compound	symmetry	case	theory	remark	result
polar orthorhombic hafnia	Pca2<sub>1</sub>	As dopant on an O site, 4a site, nearest neighbours 3 Hf + 1 O, d<sub>avg</sub> = 2.21 Å	DD-RSH-CAM	this method missed its lab check	transition level above valence band (+3/+1) 3.26 eV; transition level below conduction band (+3/+1) 3.85 eV; transition level above valence band (+1/-1) 3.97 eV; transition level below conduction band (+1/-1) 3.13 eV
H adatom on free-standing monolayer GeS (puckered)	-	-	r2SCAN+rVV10	one charge is never the lowest in HSE06 (negative U); such values missed their lab check	transition level above valence band (+1/0) 1.24 eV; transition level below conduction band (+1/0) 0.74 eV; transition level relative to the vacuum level (+1/0) -4.10 eV; transition level above valence band (0/-1) 1.02 eV; transition level below conduction band (0/-1) 0.96 eV; transition level relative to the vacuum level (0/-1) -4.32 eV
β-silicon nitride	-	Rh dopant on a Si site, M<sub>tot</sub> = 1 μ_B at q = -4, M<sub>tot</sub> = 0 μ_B at q = -5	HISS	an unsure charge correction; this method missed its lab check	transition level above valence band (-4/-5) 6.37 eV; transition level below conduction band (-4/-5) 0.25 eV
O adatom on free-standing monolayer GaS	-	-	r2SCAN+rVV10	the same atoms are lower as another defect; such values missed their lab check	transition level above valence band (0/-1) 3.04 eV; transition level below conduction band (0/-1) -0.23 eV; transition level relative to the vacuum level (0/-1) -3.46 eV; transition level above valence band (-1/-2) 3.45 eV; transition level below conduction band (-1/-2) -0.64 eV; transition level relative to the vacuum level (-1/-2) -3.05 eV
one excess La atom in methyl-terminated silicate glass (SiCOH) having 2 methyl groups per 3 Si atoms	-	cell average, taking the minimum-energy configuration from each cell	r2SCAN meta-GGA	not checked against measurements; the glass is a bond-switching model	transition level above valence band (+2/+1) 1.75 eV; transition level above valence band (+1/0) 4.99 eV
an adatom of Ti on free-standing monolayer antimonene (buckled honeycomb)	-	-	rev-vdW-DF2	such values missed their lab check	transition level above valence band (+1/0) 0.04 eV; transition level below conduction band (+1/0) 1.18 eV; transition level relative to the vacuum level (+1/0) -4.92 eV; transition level above valence band (0/-1) 1.06 eV; transition level below conduction band (0/-1) 0.16 eV; transition level relative to the vacuum level (0/-1) -3.90 eV
magnesium aluminum oxide spinel	-	C dopant on an O site	HSE06 hybrid DFT	the host's gap may be too narrow	transition level above valence band (-1/-2) 5.20 eV; transition level below conduction band (-1/-2) 1.98 eV
V-for-Mo substitution in freestanding monolayer 2H-MoSe<sub>2</sub>	-	-	r2SCAN+rVV10	such values missed their lab check	transition level above valence band (+1/0) -0.22 eV; transition level below conduction band (+1/0) 1.79 eV; transition level relative to the vacuum level (+1/0) -5.80 eV; transition level above valence band (0/-1) 0.50 eV; transition level below conduction band (0/-1) 1.07 eV; transition level relative to the vacuum level (0/-1) -5.08 eV
zinc-blende gallium(III) phosphide	-	missing Ga atom, ground-state structure at each charge state q	r2SCAN meta-GGA	not checked against measurements	transition level above valence band (-2/-3) 0.90 eV; pressure coefficient of the transition level's height above the valence band (-2/-3) -4 meV/GPa; pressure coefficient of the transition level's depth below the conduction band (-2/-3) -15 meV/GPa
β-MoSi2	P6222	interstitial Ti	r2SCAN with HSE06 band edges	an unsure finite-size correction; a lower state may be missing; less sure for a partly filled d or f shell; a charge may not be stable; this method missed its lab check	transition level above valence band (+2/0) 0.21 eV; transition level below conduction band (+2/0) 0.33 eV
substitutional Pd on the Se site in a freestanding pentagonal PdSe<sub>2</sub> monolayer	-	-	HSE06 hybrid DFT	such values missed their lab check	transition level above valence band (0/-1) 2.02 eV; transition level below conduction band (0/-1) 0.19 eV; transition level relative to the vacuum level (0/-1) -3.95 eV
HZO (HfZrO<sub>4</sub>)	Cmmm	interstitial W atom	r2SCAN with HSE06 band edges	a lower state may be missing; spin-orbit coupling matters here, and is left out; less sure for a partly filled d or f shell; an unsure finite-size correction; a charge may not be stable; the host's gap may be too narrow	transition level above valence band (+6/+5) 2.27 eV; transition level below conduction band (+6/+5) 3.03 eV; transition level above valence band (+5/+4) 2.45 eV; transition level below conduction band (+5/+4) 2.85 eV
zircon-type hafnium orthosilicate	-	missing Si atom, M<sub>tot</sub> = 3 μ_B at q = +1, M<sub>tot</sub> = 2 μ_B at q = 0	HISS	the same atoms are lower as another defect; the spin is unsure; this method missed its lab check	transition level above valence band (+1/0) 2.31 eV; transition level below conduction band (+1/0) 5.89 eV
α-gallium(III) nitride	-	missing N atom paired with a Cd dopant on a Ga site, M<sub>tot</sub> = 0 μ_B at q = +2, M<sub>tot</sub> = 1 μ_B at q = +1	r2SCAN meta-GGA	one charge is never the lowest (negative U); this method missed its lab check	transition level above valence band (+2/+1) 0.06 eV; transition level below conduction band (+2/+1) 2.30 eV
zinc-blende GaSb	F-43m	interstitial W	G0W0 from r2SCAN + r2SCAN+rVV10 relaxation energies	an unsure finite-size correction; a lower state may be missing; spin-orbit coupling matters here, and is left out; less sure for a partly filled d or f shell; not converged with the cell's size; not checked against measurements	transition level above valence band (+1/0) 0.53 eV
rutile stannic oxide	-	interstitial Zn atom	r2SCAN with HSE06 band edges + a hydrogenic model with r2SCAN's band mass	a lower state may be missing; the host's gap may be too narrow	transition level above valence band (+2/+1) 2.75 eV; transition level below conduction band (+2/+1) 0.10 eV; transition level above valence band (+1/0) 2.83 eV; transition level below conduction band (+1/0) 0.02 eV